First-principles data

| Formula | System | Functional | Remark | Result |
|---|---|---|---|---|
| methylated a-SiO2 representing SiOCH, with surface densities of 2.8 nm⁻² for Si-CH3 and 1.4 nm⁻² for OH | reaction O-H* + Ru(EtCp)(dmpd) → O-Ru(EtCp)* + Hdmpd (Ru(EtCp)(dmpd) = (2,4-dimethylpentadienyl)(ethylcyclopentadienyl)ruthenium) at a full inhibitor layer of bis(dimethylamino)dimethylsilane (bound by SiMe2(NMe2)2 + H* → SiC4H12N* + C2H7N; 0.7 per nm²), supercell area 1.45 nm², p_gas = 10 Pa | transition-state theory on ωB97M-V//r²SCAN+rVV10 | not checked against measurements; from a constrained structure, not a true saddle; one patch of a glass that a learned potential made; the slab may have a lower form; the top may be a constrained point on the way into the layer; with estimated vibrations | Arrhenius activation energy at 250 °C, relative to the adsorbed state 1.93 eV; log10 of the rate constant from the adsorbed state in s⁻¹ at 250 °C -4.9; log10 of the reverse rate constant in s⁻¹ at 250 °C 5.5; log10 of the probability of reaction per gas-surface collision at 250 °C -16.7 |
| amorphous Al2O3 with 7.2 OH per nm² | reaction [C4H11O3Si]* + Mo(CO)6 → [C4H11O3Si]Mo(CO)5* + CO at a full inhibitor layer of butyltrihydroxysilane (bound by Si(nBu)(OH)3 + OH* → SiC4H11O3* + H2O; 3.6 per nm²), less one molecule per cell,, 1.11 nm² cell, gas at 10 Pa | transition-state theory on rev-vdW-DF2//r²SCAN+rVV10 | not checked against measurements; one patch of a glass that a learned potential made; the reference layer relaxed to a lower form; the slab has a lower form; with estimated vibrations | Arrhenius activation energy at 250 °C, relative to the adsorbed state 1.42 eV; log10 of the rate constant from the adsorbed state in s⁻¹ at 250 °C -1.1; log10 of the reverse rate constant in s⁻¹ at 250 °C 7.7; log10 of the probability of reaction per gas-surface collision at 250 °C -13.0 |
| clean ruthenium (0001) surface | reaction [C4H9S]* + AlMe3 → Me* + [C4H9S]AlMe2 (AlMe3 = trimethylaluminium) at a full inhibitor layer of butanethiol (bound by BuSH → C4H9S* + ½ H2; 5.7 per nm²), supercell area 1.57 nm², p_gas = 10 Pa | transition-state theory on optB88-vdW//r²SCAN+rVV10 | not checked against measurements; from a constrained structure, not a true saddle; the top may be a constrained point on the way into the layer; with estimated vibrations | Arrhenius activation energy at 250 °C, relative to the adsorbed state 2.13 eV; log10 of the rate constant from the adsorbed state in s⁻¹ at 250 °C -8.4; log10 of the reverse rate constant in s⁻¹ at 250 °C 10.4; log10 of the probability of reaction per gas-surface collision at 250 °C -20.5 |
| clean tungsten (110) surface | reaction [C4H11O3Si]* + Mo(CO)6 → [C4H11O3Si]Mo(CO)5* + CO at a full inhibitor layer of butyltrihydroxysilane (bound by Si(nBu)(OH)3 → SiC4H11O3* + ½ H2; 5.4 per nm²), supercell area 1.48 nm², p_gas = 10 Pa | transition-state theory on optB88-vdW//r²SCAN+rVV10 | not checked against measurements; from a constrained structure, not a true saddle; with estimated vibrations | Arrhenius activation energy at 250 °C, relative to the adsorbed state 4.43 eV; log10 of the rate constant from the adsorbed state in s⁻¹ at 250 °C -32.7; log10 of the probability of reaction per gas-surface collision at 250 °C -44.8 |
| amorphous Si3N4 surface with 4.3 NH2 nm⁻² and 4.3 NH nm⁻² | reaction [C5H7O2]* + Hf(NMe2)4 → NMe2* + [C5H7O2]Hf(NMe2)3 (Hf(NMe2)4 = tetrakis(dimethylamido)hafnium) at a full inhibitor layer of acetylacetone (enol) (bound by Hacac + NH2* → C5H7O2* + NH3; 3.4 per nm²), supercell area 1.16 nm², p_gas = 10 Pa | transition-state theory on HSE06-D3(BJ)//r²SCAN+rVV10 | not checked against measurements; from a constrained structure, not a true saddle; its edge-sharing tetrahedra may be unusually reactive; one patch of a glass that a learned potential made; other bonds change too; the slab has a lower form; with estimated vibrations | Arrhenius activation energy at 250 °C, relative to the adsorbed state 5.94 eV; log10 of the rate constant from the adsorbed state in s⁻¹ at 250 °C -44.1; log10 of the probability of reaction per gas-surface collision at 250 °C -59.3 |
| amorphous HfO2 surface bearing 6.7 OH groups per nm² | reaction O-H* + HfCp(NMe2)3 → O-Hf(C5H5)(NMe2)2* + HNMe2 (HfCp(NMe2)3 = (cyclopentadienyl)tris(dimethylamido)hafnium) at a full inhibitor layer of acetic acid (bound by AcOH + OH* → C2H3O2* + H2O; 6.7 per nm²), less one molecule per cell,, supercell area 1.19 nm², p_gas = 10 Pa | transition-state theory on r²SCAN+rVV10 | not checked against measurements; a surface atom is drawn up, over an unknown barrier; from a constrained structure, not a true saddle; one patch of a glass that a learned potential made; the top may be a constrained point on the way into the layer; with estimated vibrations | Arrhenius activation energy at 250 °C, relative to the adsorbed state 2.46 eV; log₁₀ of the Arrhenius prefactor for the surface reaction starting from the adsorbed state, in s⁻¹, at 250 °C 8.1; log10 of the rate constant from the adsorbed state in s⁻¹ at 250 °C -15.6; log10 of the probability of reaction per gas-surface collision at 250 °C -28.3 |
| clean TiN (100) facet | reaction C5H4N* + H2O → pyridine + OH* at a full inhibitor layer of pyridine (bound by pyridine → C5H4N* + ½ H2; 4.5 per nm²), supercell area 1.78 nm², p_gas = 10 Pa | transition-state theory on rev-vdW-DF2//r²SCAN+rVV10 | r2SCAN+rVV10 missed its lab check on layers' densities and losses | Arrhenius activation energy at 250 °C, relative to the adsorbed state 0.14 eV; log10 of the rate constant from the adsorbed state in s⁻¹ at 250 °C 11.4; log10 of the reverse rate constant in s⁻¹ at 250 °C 3.8; Arrhenius-form activation energy for release of the gaseous product from the surface at 250 °C 0.94 eV; log10 of the desorption rate constant of the gaseous product in s⁻¹ at 250 °C 8.7; log10 of the probability of reaction per gas-surface collision at 250 °C 0.0 |
| clean copper (111) surface | reaction BuCCH → C6H9* + H* (by C-H scission; BuCCH = 1-hexyne), supercell area 0.88 nm², p_gas = 10 Pa | transition-state theory on optB88-vdW//r²SCAN+rVV10 | r2SCAN+rVV10 missed its lab check on sticking probabilities | Arrhenius activation energy at 250 °C, relative to the adsorbed state 1.48 eV; log10 of the rate constant from the adsorbed state in s⁻¹ at 250 °C 0.0; log10 of the reverse rate constant in s⁻¹ at 250 °C 2.7; log10 of the probability of reaction per gas-surface collision at 250 °C -5.0 |